Computed values

Crystal, System, Functional, Remark, Result
Hf0.5Zr0.5O2 (Pca2₁) doped with Ge at 6.25% of the cation sublattice, "(111) layer strained biaxially by 0%, random alloy modelled by a single Hf15Zr15Ge2O64 SQS, no domain walls, long axis as 1 and polarization direction as 3, fluorite taken as the nonpolar reference", r2SCAN, not checked against measurements, C11 276 GPa; C22 381 GPa; C33 385 GPa; C23 132 GPa; C13 79 GPa; C12 109 GPa
rutile TiO2 with 1 Zr for Ti in 8 formula units, "(001) film at +2% biaxial strain, space group C2", r²SCAN+rVV10, not checked against measurements, strain energy E_strain relative to the zero-stress cell 26.5 meV per formula unit; mean in-plane stress (positive for tension) 6.1 GPa
perovskite-type SrTiO3 in which barium replaces 3 of the strontium atoms in 4 formula units, "lowest arrangement found, (001) film at +1% biaxial strain, space group Pmm2", r²SCAN+rVV10, not checked against measurements; for one orientation of the dopants, effective coordination number (ECN) of strontium 11.6; largest Sr displacement magnitude u_max from ideal positions 0.15 angstrom; ⟨Ti–X⟩ bond length 1.951 angstrom; minimum Ti bond distance d_min 1.862 angstrom; effective coordination number (ECN) of titanium 5.3; largest Ti displacement magnitude u_max from ideal positions 0.18 angstrom
ZrO2 (Pca2₁) doped with Ge at 6.25% of the cation sublattice, "film orientation (001), +1% biaxial strain, Zr30Ge2O64 simulation cell, one quasi-random structure", r2SCAN, not checked against measurements, lattice constant a 5.372 angstrom; cell parameter b 5.104 angstrom; unit-cell edge c 5.054 angstrom
IrI(CO)3 → Ir(CO)3 + I (gas phase), -, CCSD(T)//ωB97X-D3(BJ), not checked against measurements, 0 K bond dissociation energy 3.01 eV
clean Si(001)-2×1, "reaction AsH3(g) → AsH2* + H* (dissociative adsorption) at neighbouring atoms of two dimers in one row (bare Si and bare Si), 2.36 nm² cell", r²SCAN+rVV10, "this method missed its lab check on barriers; a state with two lone dangling bonds may have a lower, spin-polarized form", Ea (relative to the adsorbed state) 0.26 eV; ΔE‡ measured from the infinitely separated reactants -0.75 eV; reverse barrier 1.64 eV
"aqueous conversion of [Co(C4H5NO4)(H2O)3] (octahedral, quartet, ligand bound by 1 amine N and 2 carboxyl O) to [Co(C4H5NO4)(H2O)2] (trigonal bipyramidal, quartet, ligand bound by 1 amine N and 2 carboxyl O)", "balanced by liquid water; ligand, in any protonation state: iminodiacetate", LC-ωPBE-D3(BJ)/SMD//B3LYP-D4 with no outer waters, not checked against measurements, standard Gibbs energy difference (products − reactants) at 25 °C 4.5 kJ mol⁻¹
CH3NHCHCH adsorbed on Co/Si-terminated CoSi(100), -, r²SCAN+rVV10//rev-vdW-DF2, the same calculation in rev-vdW-DF2 missed its lab check; the slab's lower magnetic state isn't used, "E_form (ref. CH4(g), NH3(g), H2(g)) 2.88 eV"